Simulation summary

Crystal & Symmetry & Theory & Remark & Result \\
\hline
monoclinic barium manganese selenide (BaMnSe3) & No. 15 & r2SCAN & - & ⟨μ_spin(Mn)⟩ including induced moments 2.94 Bohr magnetons \\
monoclinic lithium lutetium osmium oxide (LiLu2OsO6) & No. 14 & r2SCAN & - & ⟨μ_spin(Os)⟩ including induced moments 3 Bohr magnetons \\
monoclinic thallium chromium tin oxide (TlCr2SnO8) & No. 12 & r2SCAN & - & ⟨μ_spin(Cr)⟩ including induced moments 0.50 Bohr magnetons \\
monoclinic barium copper chromium selenide (BaCuCrSe3) & No. 11 & r2SCAN & - & ⟨μ_spin(Cr)⟩ including induced moments 3 Bohr magnetons \\
rhombohedral magnesium manganese bromide (MgMn3Br8) & No. 166 & r2SCAN+U+rVV10 & - & ⟨μ_spin(Mn)⟩ including induced moments 5 Bohr magnetons \\
orthorhombic vanadium cobalt phosphide (VCoP2) & No. 26 & r2SCAN & With all its spins parallel, the crystal lies 3.1 meV per spin above this order in r2SCAN, which is far less than in the model. So its spins don't follow the model, and none of these values can be relied on & ⟨μ_spin(V)⟩ including induced moments 0.29 Bohr magnetons \\
K4NiBr6 & R-3c & r2SCAN+U+rVV10 & - & ⟨μ_spin(Ni)⟩ including induced moments 2 Bohr magnetons \\
rhombohedral zinc nickel iron oxide (ZnNiFe4O8) & No. 160 & r2SCAN & - & ⟨μ_spin(Ni)⟩ including induced moments 1.96 Bohr magnetons \\
garnet-type Mn3Cr2Ge3O12 & - & r2SCAN+U & - & ⟨μ_spin(Mn)⟩ including induced moments 5 Bohr magnetons; ⟨μ_spin(Cr)⟩ including induced moments 3 Bohr magnetons \\
tetragonal intermetallic Zr2MnAg & No. 123 & r2SCAN & - & ⟨μ_spin(Mn)⟩ including induced moments 2.06 Bohr magnetons \\
monoclinic Cu(IO3)2 & No. 11 & r2SCAN+rVV10 & - & ⟨μ_spin(Cu)⟩ including induced moments 1 Bohr magnetons \\
rhombohedral chromium selenide (Cr2Se3) & No. 166 & r2SCAN+rVV10 & - & ⟨μ_spin(Cr)⟩ including induced moments 3 Bohr magnetons \\
triclinic BaCu(CO3)2 & No. 2 & r2SCAN+U & - & ⟨μ_spin(Cu)⟩ including induced moments 1 Bohr magnetons \\
monoclinic francium potassium copper chloride (Fr2KCu2Cl6) & No. 12 & r2SCAN & - & ⟨μ_spin(Cu)⟩ including induced moments 0.50 Bohr magnetons \\
tetragonal calcium chromium carbide (CaCr4C4) & No. 87 & r2SCAN & - & ⟨μ_spin(Cr)⟩ including induced moments 0.74 Bohr magnetons \\
Ca4MnF10 & R-3m & r2SCAN+U & - & ⟨μ_spin(Mn)⟩ including induced moments 5 Bohr magnetons \\